Task: estimate the SevenNet-0 (machine-learned potential) result for Ga6AsSb5 (P3m1).
Answer: volume 29.0 Å³ per atom

Task: estimate the PET-OMat-S+D3(BJ) (machine-learned potential) result for 1T-tin diselenide (external pressure of 2 GPa).
Answer: min. optical phonon freq. at Γ (imag. as negative) 138.8 cm^-1

Task: estimate the r2SCAN result for Sr2HfZrO6 (No. 123) (external pressure of 5 GPa) (remark: doubtful).
Answer: hole effective mass mh* harmonically averaged over directions 1.247 m_0

Q: What does PBEsol give for SbNbS4 (No. 82)?
A: The me* is 0.88 m_0.

Q: What does PET-OMat-S (machine-learned potential) give for GdPt2AgZn2 (No. 44)?
A: The volume is 17.6 Å³ per atom.

Q: What does SevenNet-0+D3(BJ) (machine-learned potential) give for ordered HgCl0.5I0.5 (No. 107) (uniaxially strained by +3% along [110])?
A: The ΔE vs. the undeformed cell is 2.011 meV per atom and the σ (uniaxial, tension positive) is 0.646 GPa.

Q: What does LDA give for Hf4CN3 (No. 65) ((001) in-plane biaxial strain of +1%)?
A: The calculated band gap Eg is 0.00 eV.

Q: What does PBE give for a sheet of Sb2SeTe2 (both in-plane lattice constants changed by +0.5%)?
A: The calculated band gap Eg is 0.59 eV.

Q: What does r2SCAN give for Al3As2Sb (No. 44) (+3.38% [100]/[001] shear strain)?
A: The calculated band gap Eg is 1.36 eV.

Q: What does PET-OMAD-S (machine-learned potential) give for BeLa3PS4 (No. 215) ((111) in-plane biaxial strain of +1.2%)?
A: The ΔE vs. the undeformed cell is 2.031 meV per atom and the mean in-plane stress (negative in compression) is 1.102 GPa.

Task: estimate the PBE result for NaLiFe2P2 (No. 99) ((001) in-plane biaxial strain of -0.5%).
Answer: electronic density of states near the Fermi level (within about 0.2 eV) 0.452 states/eV per atom

Q: What does mBJ give for Al2BN3 (No. 156)?
A: The hole effective mass mh* harmonically averaged over directions is 0.867 m_0.

Task: estimate the GLLB-SC result for SnSi5C6 (P3m1) (+2.25% biaxial strain in the (0001) plane).
Answer: calculated lowest direct bandgap 3.451 eV

Q: What does HSE06@PBE give for SiPBr (No. 46) (uniaxially strained by +2% along [001])?
A: The calculated lowest direct bandgap is 1.917 eV.

Q: What does HSE06 give for CoNiF4 (Cmmm)?
A: The net magnetic moment μ is 0.17 μB per atom.

Q: What does LDA give for Sn2AsF (Pmn21) (at 1.5 GPa)?
A: The volume is 22.3 Å³ per atom.